Computed values

Si (silicon) in No. 227, carbon interstitial at the 30° Shockley partial, Burgers vector 1/6⟨112⟩, line along ⟨110⟩, glide plane (111), core structure: glide set, with its core atoms paired along the line, one defect per 15.4 Å of line by r2SCAN meta-GGA → nearest-neighbour distance of C in the bulk, charge state 0 1.73 Å, Löwdin atomic charge on C in the bulk (q = 0) -1.02 e, ΔV_rel (bulk, q = 0) 7.9 Å³